Formula; Space group; Case; Method; Remark; Formation energy [eV per atom]
CsK2CdF5; Immm; -; r2SCAN+SOC; doubtful: it includes the strain energy of another functional's geometry; -2.81
Hf4SSe6Te; Cm; sheet, 1L; vdW-DF2; doubtful: it includes the strain energy of another functional's geometry; -1.21
Zr2Ta2NbFe; C2/m; -; r²SCAN; -; -0.02
Mn12Ge2SnSi; Fm-3; -; r²SCAN; -; -0.03
SrCaAuN; Cmcm; -; DFT-LDA; doubtful: it includes the strain energy of another functional's geometry; -0.90
Zr6AlGaP; P-6; -; LAK; doubtful: it includes the strain energy of another functional's geometry; -0.71
Y2ScZr3N6; C2/m; -; PET-OMat-S (machine-learned potential); -; -1.85
TaNbCSe2; P3m1; -; r2SCAN+D3(BJ); -; -0.93